formula, symmetry, method, site magnetic moment (max.) [μB], volume magnetization μ0M [T], absolute DOS spin polarization at EF [%], energy change from FM to the most stable non-FM ordering [meV per magnetic atom]
NbMnNiBe3, R3m, r2SCAN, 2.90, 0.36, 98, 75